Simulation summary

1. Cr2CsCl6 (P-31m): r2SCAN+U+rVV10 mean electron effective mass 12.00 electron masses
2. UPb2K3Se6 (C2/m): r2SCAN+rVV10 mean electron effective mass 14.00 electron masses
3. GaYBa2Te5 (Cmc21): r2SCAN+rVV10 mean electron effective mass 0.26 electron masses
4. VCaP2O7 (P21/c): r2SCAN+U mean electron effective mass 0.53 electron masses
5. CrBiCa2O6 (Cmc21): r2SCAN+U mean electron effective mass 14.00 electron masses
6. columbite-type SnO2: DFT-r2SCAN mean electron effective mass 0.21 electron masses [observed: SnO2 (P42/mnm): electron mass 0.3 m_e (density-of-states)]
7. PuP2O6F2 (C2/m): r2SCAN+rVV10 mean electron effective mass 16.00 electron masses
8. UHICl (R3m): r2SCAN+rVV10 mean electron effective mass 2.70 electron masses
9. BaCaMgSe3 (Cmcm): r2SCAN+rVV10 mean electron effective mass 0.47 electron masses
10. NpCr2Na3Se6 (C2/m): DFT-r2SCAN mean electron effective mass 1.60 electron masses
11. C12H21NO2 (Cc): r2SCAN+rVV10 mean electron effective mass 3.00 electron masses
12. SnInCl3 (R-3): r2SCAN+rVV10 mean electron effective mass 0.97 electron masses